r²SCAN+rVV10 run on wurtzite-phase Al0.67Sc0.33N(0001) layer between two platinum (111) contacts held at the same potential, 8 cation planes thick, ordered alloy with zigzag chains of the rarer cation, fcc Pt strained to fit the film, abrupt single-domain model, polarized from bottom to top, with one added N atom in the layer of cation plane 3 from the bottom, one per 55 Å², neutral cell, planes counted from the interface that the polarization points away from (remark: not checked against measurements) finished: cation–anion polar displacement along the film normal in cation plane 1 = 0.45 angstrom, cation–anion polar displacement along the film normal in cation plane 2 = 0.53 angstrom, cation–anion polar displacement along the film normal in cation plane 3 = 0.65 angstrom, cation–anion polar displacement along the film normal in cation plane 4 = 0.51 angstrom, cation–anion polar displacement along the film normal in cation plane 5 = 0.50 angstrom, cation–anion polar displacement along the film normal in cation plane 6 = 0.50 angstrom